According to mBJ, Ge substituting for Al in AlB3N4 in Pm (1 in 4) has a calculated widest gap near the Fermi level of 1.419 eV and a calculated gap between filled and empty levels of 0.885 eV.
At the revPBE level, a (001) film of Au2Al (about 9 Å thick) shows a density of states within about 0.2 eV of the Fermi level of 0.311 states/eV per atom.
At the r2SCAN+SOC level, a C_N center (next to 3 Hf and 3 Zr) in HfZrN₂ in C2/m, No. 12 (25% C-doped) shows a density of states within about 0.4 eV of the Fermi level of 0.270 states/eV per atom.
At the PBEsol level, the (010) face of IrAgTe₄ in P2₁/c, No. 14 (13.2-Å-thick slab) shows a surface energy of 0.49 J/m2.